First-principles data

We ran DFT-PBEsol on BaPt2Au3 (#65) and found that its bulk elastic modulus is 132 GPa.